With r2SCAN+rVV10, we obtain for KGe3P3 (C2/m, #12) a formation energy of -0.20 eV/atom.
Calculations on hafnium beryllium lead telluride (Hf2Be2PbTe2) (Cmmm, #65) with r2SCAN+rVV10 yield a shear modulus of 43 GPa and a Young modulus of 107 GPa.
With DFT (r2SCAN), we obtain for intermetallic Ni7Pd2 (Immm, #71) an average volume per atom of 11.7 Å³ per atom.
With r2SCAN+rVV10, we obtain for the (010) face of sodium calcium tin oxide (Na2Ca9Sn3O4) (Cmmm, #65) a surface energy per unit area of 0.82 J/m2.
Calculations on Sr2Ho3Ir4Ge10 (P4/mbm) with DFT (r2SCAN) yield a theoretical density of 9.56 g cm⁻³, an energy relative to competing phases of 12 meV/atom and an electronic DOS g(EF) of 0.41 per eV per atom.
Calculations on Rh7CuGe8 (Pm) with DFT (r2SCAN) yield a shear modulus of 73 GPa and a Young modulus of 191 GPa.
Calculations on gallium aluminum nitride (GaAl2N3) (Cc, #9) with DFT (r2SCAN) yield a shear modulus of 126 GPa and a Young modulus of 314 GPa.
Calculations on Mo6CsO16F5 (001) (C2, #5) with HSE06, as a correction to r2SCAN+rVV10 yield an E_vac − E_VBM (HSE06) of 10.04 eV and a HSE06 electron affinity of the most stable surface of 6.19 eV.